Task: estimate the PBE result for PtLiSi [#129].
Answer: calculated energy band gap 0.00 eV

Task: estimate the LDA result for GaKRb2F6 [#225].
Answer: density 4.14 g/cm3

Q: What does PBE give for ZrMgN2 [#166]?
A: The density is 5.13 g/cm3, the E_hull (compound itself excluded from the hull) is 8 meV per atom and the atomization energy per atom is 5.92 eV/atom.

Q: What does HSEsol give for ordered Sr0.5Ca0.5S [#123]?
A: The ΔH_f is -2.34 eV/atom.

Q: What does r²SCAN give for the (11-21) surface of ThRu3B2 [P6/mmm]?
A: The E_surf is 2.08 J m-2.

Task: estimate the r2SCAN+U result for AlNiF6 [#14] (remark: the magnetic order is undecided).
Answer: maximum magnetic moment on an individual atom 0.97 Bohr magnetons, μ_0M_s 0.14 T and FM stabilisation energy against the most favourable competing order 0.0 meV per magnetic atom

Q: What does HSE06 give for rhombohedral TiBaO3 [#160]?
A: The calculated energy band gap is 3.96 eV.
Measurements on TiBaO3 (tetragonal perovskite) find a band gap of 3.2 eV (approximate value).

Q: What does r2SCAN+rVV10 give for AuRbBrCl2 [#83]?
A: The magnetization M is 0.00 μ_B/atom.

Q: What does r2SCAN+U give for U4K3O12 [#129]?
A: The ΔH_f is -3.17 eV/atom.

Q: What does r²SCAN give for BiAc2O3Br3 [#11]?
A: The density is 7.61 g/cm3 and the atomization energy per atom is 5.05 eV/atom.

Q: What does r²SCAN give for Ta2Sm2O7Cl2 [#12] (remark: 4f moments left out)?
A: The magnetization M is 0.00 μ_B/atom.

Task: estimate the PBE result for double perovskite IrNd2LiO6 (remark: 4f moments left out).
Answer: magnetization M 0.20 μ_B/atom

Q: What does PBE give for WTiP [#189]?
A: The density is 10.06 g/cm3, the E_hull (compound itself excluded from the hull) is 36 meV per atom, the atomization energy per atom is 6.49 eV/atom and the total density of states (TDOS) at E_F is 0.37 per eV per atom.

Q: What does HSEsol give for In2SrP2 [#194]?
A: The ΔH_f is -0.72 eV/atom.

Task: estimate the r2SCAN+rVV10 result for Cs2CdCrCl6 [P4/mmm].
Answer: volume per atom 26.8 A^3/atom

Q: What does r2SCAN+rVV10 give for SnGa3Mn5Ti [#160]?
A: The volume per atom is 15.1 A^3/atom.